First-principles data

| Formula | Case | Theory | Remark | Quadrupole coupling C_Q of ⁷¹Ga [MHz] |
|---|---|---|---|---|
| amorphous InGaZnO₄ with a low mass density of 5.53 g cm⁻³ | Ga atom (bonded to 4 O and 1 H; to 4 O without the defect; 1.80 Å from the defect) at interstitial H (charge -1; as H on metal; nearest metals Zn at 1.7 Å, Ga at 1.8 Å, Zn at 2.2 Å, Ga at 2.9 Å and Ga at 3.1 Å) | LAK on r²SCAN geometries | such values missed their lab check; a learned potential made the glass; usually not the lowest form at this charge | -10.2 |